crystal  space group  method  result
Y5InN6  P2/m  B3LYP  frequency of the highest optical mode at Γ in the computed cell 581.3 cm^-1
PbSSe  Pmn2_1  WC  frequency of the highest optical mode at Γ in the computed cell 363.1 cm^-1
scheelite strontium tungstate  -  DFT-PBEsol  frequency of the highest optical mode at Γ in the computed cell 914.6 cm^-1
CoLiNaO4Sn  P2/m  HISS  frequency of the highest optical mode at Γ in the computed cell 609.2 cm^-1; max. atomic spin moment ms 2.701 Bohr magnetons
germylsodium  P2_1/m  r2SCAN+D3(BJ)-ATM  frequency of the highest optical mode at Γ in the computed cell 1830 cm^-1
Al3NPAs  Cm  DFT-r2SCAN  frequency of the highest optical mode at Γ in the computed cell 664.5 cm^-1
Mg3CdTe4  P-43m  DFT-PBEsol  frequency of the highest optical mode at Γ in the computed cell 266.4 cm^-1; E_mix (ref. CdTe and MgTe, both F-43m) 2.036 meV/atom
Sc2VPd3 intermetallic  P2/m  PET-OMat-S (machine-learned potential)  frequency of the highest optical mode at Γ in the computed cell 230.4 cm^-1